- substitutional Mo on Si sites at the MoSi2(110)/TiN(111) interface (tetragonal MoSi2, N-terminated TiN), most stable site, 0.71 nm² per antisite atom, 4:9 coincidence of surface unit cells, 0.1° in-plane rotation, strain in TiN of 0.9% and 0.6%: r²SCAN (remark: an idealized interface, with no sites tried inside the TiN) r_min(Mo-N), measured from the antisite atom 1.99 Å, r_min(Mo-Si), measured from the antisite atom 2.48 Å, QTAIM charge of the Mo antisite atom 1.06 e, Hirshfeld atomic magnetic moment of the Mo antisite atom 0.00 Bohr magnetons, volume of the Voronoi cell centred on the Mo antisite atom 13.0 Å^3
- gaseous Zn(O2CH)2, name: bis(formato)zinc: binary-encounter-Bethe (BEB) theory on Hartree-Fock orbitals with an ωB97M-V threshold (remark: not checked against measurements) total electron-impact ionization cross section at 12 eV 0.0585 Å², total electron-impact ionization cross section at 15 eV 0.650 Å², total electron-impact ionization cross section at 20 eV 2.25 Å², total electron-impact ionization cross section at 30 eV 5.49 Å², total electron-impact ionization cross section at 50 eV 8.96 Å², total electron-impact ionization cross section at 70 eV 10.3 Å²
- dissociative electron capture by gaseous AsFBr2 to give AsFBr⁻ and atomic bromine: r2SCAN-D4//ωB97X-D3(BJ) (remark: not checked against measurements; a ground state's spin is unsure) Eth (thermochemical, 0 K) 1.36 eV
- amorphous InGaZnO4, O atom (bonded to 1 In, 1 Ga and 1 Zn; to 2 In and 1 Zn without the defect; 2.55 Å from the defect) at interstitial H (charge -1; as H on metal; nearest metals In at 1.8 Å, In at 2.0 Å, Ga at 2.7 Å, Zn at 2.7 Å and Zn at 3.0 Å): LAK on r2SCAN geometries (remark: such values missed their lab check; a learned potential made the glass; usually not the lowest form at this charge; includes a lasting rearrangement of the glass) ¹⁷O quadrupolar coupling constant C_Q 2.11 MHz
- NH(ads) → H(ads) + N(ads) on Ir(111) at 7.8 nm⁻² NH precoverage, lateral cell area: 1.03 nm²: rev-vdW-DF2 (remark: not checked against measurements) ΔEr (each adsorbed species calculated separately) -0.13 eV
- unsupported 8-cation-layer (011) slab cleaved from ferroelectric o-HfO2 (Pca21), biaxially strained by -3%, positive and negative faces capped with OH⁻ and H⁺ respectively, 1 of each per 35 Å² cell, polar axis [001]: r2SCAN+rVV10 (remark: not checked against measurements; it may have no barrier to the lower form; only metastable) bond length averaged over cation layer 7 counting inward from the face toward which the polarization points 2.116 Å, bond length averaged over cation layer 8 counting inward from the face toward which the polarization points 2.068 Å
- cleavage of the Ge–Si bond by H3PO4 in water for the Ge(SiH3)(OH)2-SiH3 cluster model of SiGe, adduct-free direct pathway, 1 M etchant, 3 added explicit waters: ωB97M-V/C-PCM//B3LYP-D4 (remark: this method missed its lab check) reactant-complex free energy at 25 °C, referenced to the free reactants 15.3 kJ/mol, Gibbs free energy of the intermediate (bond cleaved, new group on the central atom) relative to the separated reactants at 25 °C 153.9 kJ/mol, free energy at 25 °C of the second activated complex (2 hydrogen transfers) relative to the sum of the individual reactant free energies 167.2 kJ/mol, Gibbs free energy of the product complex relative to the separated reactants at 25 °C -14.1 kJ/mol
- zinc-blende InP [F-43m], As on In's site, in its lowest form at each charge: HSE06 triply degenerate eigenvalue of the elastic dipole tensor (q = +1, EF = Ev, > 0 for dilatation of the crystal) -1.3 eV